We ran DFT (LDA) on Al2GeSe (I-42d) (-1.6% biaxial strain in the (001) plane) and found that its electron effective mass is 0.33 mₑ.
We ran DFT (r2SCAN) on a 2D sheet of AlScCl6 (+3% equibiaxial in-plane strain) and found that its electron effective mass is 1.94 mₑ.
We ran vdW-DF on GaYI2Cl2 (P-1) (ε_biax = +1% in the (001) plane) (remark: doubtful) and found that its electron effective mass is 1.34 mₑ.
We ran DFT (r2SCAN) on Sr2BiI (Imma) and found that its electron effective mass is 0.34 mₑ.
We ran rev-vdW-DF2 on ordered GeSe0.5Te0.5 (Pmn2_1) (ε_biax = +2.4% in the (010) plane) and found that its electron effective mass is 0.26 mₑ.
We ran mBJ on YGaN2 (P3m1) (at 3 GPa) and found that its electron effective mass is 0.24 mₑ.
When C7H6ClN3O4S2 (P1) (ε_biax = +0.5% in the (001) plane) is calculated with r2SCAN+D3(BJ) (remark: doubtful: the k-points may have missed a band edge, or a crossing of bands), the electron effective mass is 4.44 mₑ.
When TiBi2CaO6 (P-6m2) is calculated with DFT (r2SCAN), the electron effective mass is 0.99 mₑ.
We ran DFT (LDA) on ordered Al0.25Ga0.75SBr (Cm) (using the AlGa3S4I4 cell parameters) and found that its electron effective mass is 0.36 mₑ.
When KAsF4 (Pmn2_1) is calculated with DFT (r2SCAN), the electron effective mass is 1.62 mₑ.
We ran TPSS on KPbF3 (Pm-3m) and found that its electron effective mass is 0.76 mₑ.
When Na2CdBr4 (Cmmm) (-2.25% uniaxial strain along [001]) is calculated with hybrid DFT (HSE06), the electron effective mass is 0.37 mₑ.
We ran hybrid DFT (HSE06) on BiScNa2Se2S2 (P2/m) and found that its electron effective mass is 0.40 mₑ.
We ran HSE06+D3 on C20H20S2 (P-1) (remark: doubtful) and found that its electron effective mass is 2.56 mₑ.
When LaH2I (R-3m) is calculated with HSE06+D3(BJ), the electron effective mass is 1.42 mₑ.
When LuLi3As2 (P-3m1) is calculated with HSE12, the electron effective mass is 0.32 mₑ.